| Crystal | Case | Functional | Remark | Result |
|---|---|---|---|---|
| amorphous InGaZnO₄ bearing 6.9 OH groups per square nanometer | Ti atom (in C6H18N3Ti; bonded to 3 N, and to 2 O of the surface) of the adsorbed product of the step O-H* + Ti(NMe2)4 → O-Ti(NMe2)3* + HNMe2, at a coverage of 0.86/nm² | r²SCAN+rVV10 | one small patch, and a learned potential made the glass; the surface is metastable, as it has a lower form; the product may have lower forms | shortest bond length Ti-N 1.90 Å; longest bond length Ti-N 2.23 Å; shortest bond length Ti-O (to the surface) 1.90 Å; longest bond length Ti-O (to the surface) 1.98 Å; height above the adsorbate-free surface's top heavy atom 0.9 Å |
| gas-phase bond fission of SiF₃O yielding SiF₃ + O | - | B2GP-PLYP-D3(BJ)//ωB97X-D3(BJ) | not checked against measurements | bond dissociation energy at 0 K 4.85 eV |
| Si (elemental silicon) | complex of a substitutional boron atom and a substitutional platinum atom, charge 0, spin 1/2, about C3v symmetry, nucleus: B with 3 Si at 2.06 to 2.07 Å and 1 Pt at 2.16 Å, part of the defect and with the most spin | r²SCAN on HSE06 geometries | - | quadrupole coupling eQVzz/h of ¹¹B 0.21 MHz; net spin on the atom (in its Voronoi cell) 0.247 electrons |
| amorphous SiBCN containing 8 atomic percent hydrogen (modeled as Si₂₈B₂₄N₅₄C₈H₁₀) | reaction B-N + HF → B-F + H-N of one molecule with one B-N bond, 3 typical bonds, averaged | r²SCAN+rVV10 | this method missed its lab check on reaction energies; the glass is a bond-switching model; this glass's gap and easiest reactions may be those of defects; many such bonds gave no path; at some sites the attacked bond doesn't fully break | reaction energy (from the free gas and the empty glass, negative if favourable) -0.71 eV |
| a 6-atom In cluster on monolayer h-BN | lowest form found, unreacted with the surface | HSE06+D3(BJ)//r²SCAN+rVV10 | the same calculation in r2SCAN+rVV10 missed its lab check | binding energy per atom against isolated adatoms (positive if bound) 1.26 eV; binding energy per atom against free atoms (positive if bound) 1.68 eV; energy to split into adsorbed clusters of 4 and 2 atoms 2.05 eV |
| the aqueous cleavage of the Si-H bond of Si(SiH3)3-H (a cluster model of silicon) by OH⁻ | 3 further explicit waters, etchant at 1 mol/L, associative path | r²SCAN-D4/SMD//B3LYP-D4 | this method missed its lab check; the change with temperature is unreliable | log10 of the Eyring rate per bond in s⁻¹ (80 °C, 1 mol/L of etchant) 1.9 |
| Hf₀.₅Zr₀.₅O₂:Gd,Ti (P21/c monoclinic), Gd on 12.5% and Ti on 6.25% of cation sites, compensating vacancies on 3.12% of O sites | relaxed lattice parameters and positions (zero stress), one Hf₁₃Zr₁₃Gd₄Ti₂O₆₂ SQS, no configurational averaging | r2SCAN meta-GGA | - | mean static permittivity (at fixed strain) 21.6; lowest principal static permittivity (at fixed strain) 16.2; middle principal static permittivity (at fixed strain) 20.9; highest principal static permittivity (at fixed strain) 27.7 |
| amorphous TiO₂ surface bearing 4.1 OH groups per nm² | reaction O-H* + HfCp2Cl2 → O-Hf(C5H5)2Cl* + HCl (HfCp2Cl2 = dichlorobis(cyclopentadienyl)hafnium), lateral cell area: 1.46 nm² | r²SCAN+rVV10 | not checked against measurements; one patch of a glass that a learned potential made | reaction energy (from the separated reactants to the adsorbed products) -1.04 eV; reaction energy (from the separated reactants to the separated products) -0.41 eV; reaction energy (from the separated reactants to the separated products, with the surface annealed) -0.57 eV; desorption energy of the gaseous product 0.63 eV |